1. cubic aluminum in Fm-3m, No. 225, Si on one Al site paired with F displaced from the center of a second, vacant Al site, 108-site supercell, 3.34 Å apart, on lattice sites 4.88 Å apart, sharing 2 host neighbours, F beside 3 Al: r2SCAN shortest F-Al distance 1.94 Å, displacement of F off the lattice site 1.58 Å